HSE06 hybrid DFT run on SnAg2Te3 (Cmc21), (1 0 0) surface plane, 20.2 Å film finished: electron affinity (EA) = 4.3 eV
HSE06 hybrid DFT run on MnInI3 (C2/m), (0 0 1) surface plane, 10.6 Å film (remark: not the ground state) finished: electron affinity (EA) = 3.0 eV
r2SCAN meta-GGA run on Rb4SSe (R-3m), (11-20) surface plane, 8.3 Å film finished: electron affinity (EA) = 1.5 eV
HSE06 hybrid DFT run on NiSrF4 (Cmc21), (0 1 0) surface plane, 14.3 Å film (remark: not the ground state) finished: electron affinity (EA) = 2.1 eV
HISS+SOC run on HgGa4P4Se (R3m), (11-20) surface, 5.8 Å film finished: electron affinity (EA) = 4.6 eV
N12 run on Mg2CaS3 (P-3m1), (11-20) surface plane, 9.4 Å film finished: electron affinity (EA) = 2.3 eV
HSE06 hybrid DFT run on HfTiSnS6, neutral Ti vacancy in a sheet, 36-atom cell finished: electron affinity (EA) = 5.4 eV
HSE06@PBE run on MgZnO2 (Pmc21), (010) surface, 16.8 Å film finished: electron affinity (EA) = 3.1 eV
r2SCAN meta-GGA run on MgCd2Hg2S5 (I-4m2), (100) surface, 6.2 Å film finished: electron affinity (EA) = 4.3 eV
N12-SX run on Hg4MgSTe4 (I-4m2), (1 0 0) surface plane, 4.5 Å film finished: electron affinity (EA) = 3.9 eV
HSE06 hybrid DFT run on Ge9C, slab model of the (010) surface, about 8 Å thick (remark: doubtful: this k-mesh is coarse for a metal) finished: electron affinity (EA) = 4.4 eV
DFT-LDA run on γ-H4NBr (P4/nmm), nanosheet, 2 layers finished: electron affinity (EA) = 3.1 eV
PBEsol+D3(BJ) run on InSeF (C2/m), nanosheet, 2 layers finished: electron affinity (EA) = 4.5 eV
HSE06 hybrid DFT run on BiCuO2 (C2/m), (0 1 0) surface plane, 7.2 Å film finished: electron affinity (EA) = 2.7 eV
r2SCAN+D4 run on NaO (P63/mmc), (11-20) surface plane, 5.5 Å film finished: electron affinity (EA) = 1.2 eV
r2SCAN+D3(BJ) run on GaAuBrI3 (P1), nanosheet, 1 layer (remark: doubtful) finished: electron affinity (EA) = 3.7 eV